isolated system of one neutral hydrogen atom and one neutral scandium atom, lowest electronic state found, relative to the separate atoms | scalar-relativistic LDA (remark: not checked against measurements) | interaction energy ΔE_int at 0.6 Å: 39.13 eV | interaction energy ΔE_int at 0.7 Å: 23.03 eV | interaction energy ΔE_int at 0.8 Å: 13.81 eV | interaction energy ΔE_int at 0.9 Å: 8.109 eV | interaction energy ΔE_int at 1 Å: 4.365 eV | interaction energy ΔE_int at 1.1 Å: 1.810 eV
isolated system of one neutral palladium atom and one neutral lanthanum atom, lowest electronic state found, relative to the separate atoms | scalar-relativistic Hartree-Fock (remark: not checked against measurements) | interaction energy ΔE_int at 0.8 Å: 702.9 eV | interaction energy ΔE_int at 0.9 Å: 439.0 eV | interaction energy ΔE_int at 1 Å: 271.5 eV | interaction energy ΔE_int at 1.1 Å: 167.7 eV | interaction energy ΔE_int at 1.2 Å: 104.2 eV | interaction energy ΔE_int at 1.3 Å: 65.13 eV
isolated system of one neutral manganese atom and one neutral bromine atom, lowest electronic state found, relative to the separate atoms | scalar-relativistic PBE0 (remark: not checked against measurements) | interaction energy ΔE_int at 1.2 Å: 45.39 eV | interaction energy ΔE_int at 1.3 Å: 28.51 eV | interaction energy ΔE_int at 1.4 Å: 17.55 eV | interaction energy ΔE_int at 1.5 Å: 10.31 eV | interaction energy ΔE_int at 1.6 Å: 5.504 eV | interaction energy ΔE_int at 1.8 Å: 0.282 eV
isolated system of one neutral krypton atom and one neutral tantalum atom, lowest electronic state found, relative to the separate atoms | scalar-relativistic r2SCAN (remark: not checked against measurements) | interaction energy ΔE_int at 0.8 Å: 545.9 eV | interaction energy ΔE_int at 0.9 Å: 340.8 eV | interaction energy ΔE_int at 1 Å: 218.3 eV
isolated system of one neutral vanadium atom and one neutral cadmium atom, lowest electronic state found, relative to the separate atoms | scalar-relativistic Hartree-Fock (remark: not checked against measurements) | interaction energy ΔE_int at 0.6 Å: 1029.1 eV | interaction energy ΔE_int at 0.7 Å: 580.7 eV | interaction energy ΔE_int at 0.8 Å: 347.1 eV | interaction energy ΔE_int at 0.9 Å: 218.8 eV | interaction energy ΔE_int at 1 Å: 143.4 eV | interaction energy ΔE_int at 1.1 Å: 96.62 eV
isolated system of one neutral magnesium atom and one neutral tantalum atom, lowest electronic state found, relative to the separate atoms | scalar-relativistic ωB97M-V (remark: not checked against measurements; lacks spin-orbit coupling, which matters here) | interaction energy ΔE_int at 0.9 Å: 162.4 eV | interaction energy ΔE_int at 1 Å: 108.5 eV | interaction energy ΔE_int at 1.1 Å: 72.09 eV | interaction energy ΔE_int at 1.2 Å: 48.18 eV | interaction energy ΔE_int at 1.3 Å: 32.75 eV | interaction energy ΔE_int at 1.4 Å: 22.55 eV
isolated system of one neutral argon atom and one neutral barium atom, lowest electronic state found, relative to the separate atoms | scalar-relativistic r2SCAN (remark: not checked against measurements) | interaction energy ΔE_int at 0.6 Å: 997.0 eV | interaction energy ΔE_int at 0.7 Å: 606.0 eV | interaction energy ΔE_int at 0.8 Å: 395.1 eV | interaction energy ΔE_int at 0.9 Å: 269.1 eV | interaction energy ΔE_int at 1 Å: 187.9 eV | interaction energy ΔE_int at 1.1 Å: 131.4 eV
isolated system of one neutral iron atom and one neutral gallium atom, lowest electronic state found, relative to the separate atoms | scalar-relativistic MP2 (remark: not checked against measurements; far from CCSD(T), as second order isn't enough) | interaction energy ΔE_int at 1.3 Å: 21.44 eV | interaction energy ΔE_int at 1.4 Å: 13.12 eV
an isolated pair of neutral Br and W atoms, lowest electronic state found, relative to the separate atoms | scalar-relativistic LDA (remark: not checked against measurements; lacks spin-orbit coupling, which matters here) | interaction energy ΔE_int at 1.8 Å: 1.107 eV | interaction energy ΔE_int at 2 Å: -2.617 eV | interaction energy ΔE_int at 2.2 Å: -4.102 eV
isolated system of one neutral rubidium atom and one neutral palladium atom, lowest electronic state found, relative to the separate atoms | scalar-relativistic ωB97M-V (remark: not checked against measurements) | interaction energy ΔE_int at 2.2 Å: -0.178 eV | interaction energy ΔE_int at 2.4 Å: -0.677 eV
an isolated pair of neutral C and Ir atoms, lowest electronic state found, relative to the separate atoms | scalar-relativistic MP2 (remark: not checked against measurements; lacks spin-orbit coupling, which matters here) | interaction energy ΔE_int at 0.8 Å: 121.7 eV | interaction energy ΔE_int at 0.9 Å: 66.16 eV | interaction energy ΔE_int at 1 Å: 34.26 eV | interaction energy ΔE_int at 1.1 Å: 15.57 eV | interaction energy ΔE_int at 1.2 Å: 4.445 eV | interaction energy ΔE_int at 1.3 Å: -2.159 eV
isolated system of one neutral germanium atom and one neutral bismuth atom, lowest electronic state found, relative to the separate atoms | scalar-relativistic Hartree-Fock (remark: not checked against measurements; lacks spin-orbit coupling, which matters here) | interaction energy ΔE_int at 1.8 Å: 7.180 eV | interaction energy ΔE_int at 2 Å: 2.594 eV | interaction energy ΔE_int at 2.2 Å: 0.712 eV
isolated system of one neutral lithium atom and one neutral platinum atom, lowest electronic state found, relative to the separate atoms | scalar-relativistic ωB97M-V (remark: not checked against measurements) | interaction energy ΔE_int at 0.125 Å: 9659.0 eV | interaction energy ΔE_int at 0.15 Å: 6858.8 eV | interaction energy ΔE_int at 0.2 Å: 3786.3 eV | interaction energy ΔE_int at 0.25 Å: 2313.2 eV | interaction energy ΔE_int at 0.3 Å: 1519.1 eV | interaction energy ΔE_int at 0.35 Å: 1039.8 eV
isolated system of one neutral chromium atom and one neutral hafnium atom, lowest electronic state found, relative to the separate atoms | scalar-relativistic ωB97M-V (remark: not checked against measurements) | interaction energy ΔE_int at 0.7 Å: 639.6 eV | interaction energy ΔE_int at 0.8 Å: 358.8 eV | interaction energy ΔE_int at 0.9 Å: 205.6 eV
isolated system of one neutral antimony atom and one neutral platinum atom, lowest electronic state found, relative to the separate atoms | scalar-relativistic r2SCAN (remark: not checked against measurements; lacks spin-orbit coupling, which matters here) | interaction energy ΔE_int at 1.2 Å: 132.7 eV | interaction energy ΔE_int at 1.3 Å: 84.48 eV | interaction energy ΔE_int at 1.4 Å: 53.41 eV | interaction energy ΔE_int at 1.5 Å: 32.52 eV | interaction energy ΔE_int at 1.6 Å: 18.94 eV | interaction energy ΔE_int at 1.8 Å: 4.485 eV
isolated system of one neutral technetium atom and one neutral antimony atom, lowest electronic state found, relative to the separate atoms | scalar-relativistic MP2 (remark: not checked against measurements; less sure, as one determinant describes the pair poorly) | interaction energy ΔE_int at 1.4 Å: 46.81 eV | interaction energy ΔE_int at 1.5 Å: 30.15 eV
isolated system of one neutral ruthenium atom and one neutral tin atom, lowest electronic state found, relative to the separate atoms | scalar-relativistic CCSD(T) (remark: not checked against measurements) | interaction energy ΔE_int at 1.6 Å: 16.78 eV | interaction energy ΔE_int at 1.8 Å: 4.736 eV | interaction energy ΔE_int at 2 Å: -0.471 eV
isolated system of one neutral sulfur atom and one neutral potassium atom, lowest electronic state found, relative to the separate atoms | scalar-relativistic PBE0 (remark: not checked against measurements) | interaction energy ΔE_int at 0.15 Å: 10690.7 eV | interaction energy ΔE_int at 0.2 Å: 6135.3 eV | interaction energy ΔE_int at 0.25 Å: 3894.3 eV | interaction energy ΔE_int at 0.3 Å: 2692.9 eV | interaction energy ΔE_int at 0.35 Å: 1875.9 eV | interaction energy ΔE_int at 0.4 Å: 1328.5 eV
isolated system of one neutral beryllium atom and one neutral nickel atom, lowest electronic state found, relative to the separate atoms | scalar-relativistic LDA (remark: not checked against measurements) | interaction energy ΔE_int at 0.1 Å: 8021.9 eV | interaction energy ΔE_int at 0.125 Å: 5599.3 eV | interaction energy ΔE_int at 0.15 Å: 4087.6 eV | interaction energy ΔE_int at 0.2 Å: 2346.4 eV | interaction energy ΔE_int at 0.25 Å: 1437.8 eV | interaction energy ΔE_int at 0.3 Å: 930.6 eV
isolated system of one neutral lithium atom and one neutral zirconium atom, lowest electronic state found, relative to the separate atoms | scalar-relativistic Hartree-Fock (remark: not checked against measurements) | interaction energy ΔE_int at 0.8 Å: 73.20 eV | interaction energy ΔE_int at 0.9 Å: 48.77 eV | interaction energy ΔE_int at 1 Å: 32.63 eV | interaction energy ΔE_int at 1.1 Å: 21.95 eV | interaction energy ΔE_int at 1.2 Å: 14.97 eV | interaction energy ΔE_int at 1.3 Å: 10.30 eV
isolated system of one neutral nitrogen atom and one neutral lead atom, lowest electronic state found, relative to the separate atoms | scalar-relativistic ωB97M-V (remark: not checked against measurements) | interaction energy ΔE_int at 0.5 Å: 926.0 eV | interaction energy ΔE_int at 0.6 Å: 519.2 eV | interaction energy ΔE_int at 0.7 Å: 302.8 eV
isolated system of one neutral rubidium atom and one neutral molybdenum atom, lowest electronic state found, relative to the separate atoms | scalar-relativistic ωB97M-V (remark: not checked against measurements) | interaction energy ΔE_int at 0.8 Å: 481.6 eV | interaction energy ΔE_int at 0.9 Å: 309.2 eV | interaction energy ΔE_int at 1 Å: 200.0 eV | interaction energy ΔE_int at 1.1 Å: 130.8 eV | interaction energy ΔE_int at 1.2 Å: 86.50 eV | interaction energy ΔE_int at 1.3 Å: 57.59 eV
isolated system of one neutral iodine atom and one neutral xenon atom, lowest electronic state found, relative to the separate atoms | scalar-relativistic MP2 (remark: not checked against measurements) | interaction energy ΔE_int at 0.8 Å: 820.2 eV | interaction energy ΔE_int at 0.9 Å: 529.9 eV | interaction energy ΔE_int at 1 Å: 347.3 eV | interaction energy ΔE_int at 1.1 Å: 234.9 eV | interaction energy ΔE_int at 1.2 Å: 163.3 eV | interaction energy ΔE_int at 1.3 Å: 115.5 eV
isolated system of one neutral beryllium atom and one neutral silicon atom, lowest electronic state found, relative to the separate atoms | scalar-relativistic CCSD(T) (remark: not checked against measurements) | interaction energy ΔE_int at 0.6 Å: 111.6 eV | interaction energy ΔE_int at 0.7 Å: 69.11 eV | interaction energy ΔE_int at 0.8 Å: 45.51 eV | interaction energy ΔE_int at 0.9 Å: 31.46 eV | interaction energy ΔE_int at 1 Å: 22.38 eV | interaction energy ΔE_int at 1.1 Å: 16.07 eV
isolated system of one neutral magnesium atom and one neutral cesium atom, lowest electronic state found, relative to the separate atoms | scalar-relativistic MP2 (remark: not checked against measurements) | interaction energy ΔE_int at 1.1 Å: 89.02 eV | interaction energy ΔE_int at 1.2 Å: 64.65 eV | interaction energy ΔE_int at 1.3 Å: 47.57 eV | interaction energy ΔE_int at 1.4 Å: 35.14 eV | interaction energy ΔE_int at 1.5 Å: 25.98 eV | interaction energy ΔE_int at 1.6 Å: 19.28 eV
an isolated pair of neutral Rh and W atoms, lowest electronic state found, relative to the separate atoms | scalar-relativistic r2SCAN (remark: not checked against measurements; lacks spin-orbit coupling, which matters here) | interaction energy ΔE_int at 1.1 Å: 135.9 eV | interaction energy ΔE_int at 1.2 Å: 80.87 eV | interaction energy ΔE_int at 1.3 Å: 47.04 eV | interaction energy ΔE_int at 1.4 Å: 26.19 eV | interaction energy ΔE_int at 1.5 Å: 13.43 eV | interaction energy ΔE_int at 1.6 Å: 5.752 eV
system of two uncharged F atoms in free space, lowest electronic state found, relative to the separate atoms | scalar-relativistic CCSD(T) (remark: not checked against measurements) | interaction energy ΔE_int at 0.8 Å: 28.73 eV | interaction energy ΔE_int at 0.9 Å: 13.77 eV | interaction energy ΔE_int at 1 Å: 5.797 eV | interaction energy ΔE_int at 1.1 Å: 1.633 eV | interaction energy ΔE_int at 1.2 Å: -0.429 eV | interaction energy ΔE_int at 1.3 Å: -1.323 eV
isolated system of one neutral nickel atom and one neutral rhodium atom, lowest electronic state found, relative to the separate atoms | scalar-relativistic r2SCAN (remark: not checked against measurements) | interaction energy ΔE_int at 0.3 Å: 8029.4 eV | interaction energy ΔE_int at 0.35 Å: 5393.4 eV | interaction energy ΔE_int at 0.4 Å: 3736.0 eV | interaction energy ΔE_int at 0.45 Å: 2671.5 eV | interaction energy ΔE_int at 0.5 Å: 1961.7 eV | interaction energy ΔE_int at 0.6 Å: 1031.1 eV
an isolated pair of neutral N and Sb atoms, lowest electronic state found, relative to the separate atoms | scalar-relativistic MP2 (remark: not checked against measurements) | interaction energy ΔE_int at 0.45 Å: 1017.0 eV | interaction energy ΔE_int at 0.5 Å: 754.9 eV | interaction energy ΔE_int at 0.6 Å: 426.3 eV | interaction energy ΔE_int at 0.7 Å: 251.8 eV | interaction energy ΔE_int at 0.8 Å: 155.3 eV | interaction energy ΔE_int at 0.9 Å: 99.12 eV
isolated system of one neutral sodium atom and one neutral gold atom, lowest electronic state found, relative to the separate atoms | scalar-relativistic Hartree-Fock (remark: not checked against measurements) | interaction energy ΔE_int at 1.2 Å: 45.55 eV | interaction energy ΔE_int at 1.3 Å: 30.02 eV | interaction energy ΔE_int at 1.4 Å: 19.92 eV | interaction energy ΔE_int at 1.5 Å: 13.12 eV | interaction energy ΔE_int at 1.6 Å: 8.543 eV | interaction energy ΔE_int at 1.8 Å: 3.357 eV
isolated system of one neutral sodium atom and one neutral copper atom, lowest electronic state found, relative to the separate atoms | scalar-relativistic Hartree-Fock (remark: not checked against measurements) | interaction energy ΔE_int at 0.15 Å: 10724.2 eV | interaction energy ΔE_int at 0.2 Å: 6120.2 eV | interaction energy ΔE_int at 0.25 Å: 3893.6 eV | interaction energy ΔE_int at 0.3 Å: 2577.9 eV | interaction energy ΔE_int at 0.35 Å: 1729.8 eV | interaction energy ΔE_int at 0.4 Å: 1197.2 eV
an isolated pair of neutral Ga and Br atoms, lowest electronic state found, relative to the separate atoms | scalar-relativistic PBE0 (remark: not checked against measurements) | interaction energy ΔE_int at 1.2 Å: 47.30 eV | interaction energy ΔE_int at 1.3 Å: 29.87 eV | interaction energy ΔE_int at 1.4 Å: 18.20 eV | interaction energy ΔE_int at 1.5 Å: 10.34 eV | interaction energy ΔE_int at 1.6 Å: 5.061 eV | interaction energy ΔE_int at 1.8 Å: -0.799 eV